First-principles data

We ran r²SCAN+D3(BJ) on monoclinic Na₂Ag₂Sb₄Se₇S (Cm) (remark: doubtful: it includes the strain energy of another functional's geometry) and found that its heat of formation is -0.48 eV per atom. We ran PET-MAD-S 1.6 (machine-learned potential) on monoclinic PbGa₂GeTe₂ (C2/m) (remark: doubtful: it includes the strain energy of another functional's geometry) and found that its heat of formation is -0.21 eV per atom. When trigonal NbGeCSi (P3m1) is calculated with DFT-PBE, the heat of formation is 0.16 eV per atom. We ran WC on monoclinic Zn₂SnSiN₄ (Pc) and found that its heat of formation is -0.56 eV per atom. When tetragonal PtSe (platinum selenide) (P4₂/m) is calculated with DFT-r2SCAN (remark: doubtful: it includes the strain energy of another functional's geometry), the heat of formation is -0.37 eV per atom. We ran MACE-MPA-0 (machine-learned potential) on monoclinic Li₄Al₃GaO₈ (lithium aluminum gallium oxide) (C2) and found that its heat of formation is -2.69 eV per atom. We ran r²SCAN+D3(BJ) on a sheet of In₂TeSe (remark: doubtful: it includes the strain energy of another functional's geometry) and found that its heat of formation is -0.49 eV per atom. When monoclinic HfZrTi₂Si₃Ge (Pm) is calculated with DFT (LDA) (remark: doubtful: it includes the strain energy of another functional's geometry), the heat of formation is -0.84 eV per atom.